Calculated properties

| Compound | Symmetry | Theory | V/N [Å3/atom] |
|---|---|---|---|
| AgSiTe2 | Pc | r²SCAN+rVV10 | 29 |
| Ba2NiGe2P5 | P-1 | r2SCAN meta-GGA | 24 |
| Al6TcO12 | R-3 | HSE06 hybrid DFT | 9 |
| ZnSi2O5 | P21 | r2SCAN meta-GGA | 13 |